First-principles data

GaAlNP (Cm)
functional: r2SCAN+D3(BJ)-ATM
calculated maximum gap around the Fermi energy: 0.403 eV
calculated gap between the highest occupied and lowest unoccupied levels: 0.403 eV

palladium nickel germanide (Pd₂NiGe₄) (R3̄m), (101̄1) facet, 9.9 Å film
functional: HISS
calculated energy band gap: 0.00 eV

intermetallic RuCuZn₂, slab model of the (110) surface, about 8 Å thick
functional: r2SCAN
WF: 4.64 eV

intermetallic Ag₄Al₃ (C2/m), (100) facet, 11.0 Å film
functional: HSE12s
calculated energy band gap: 0.00 eV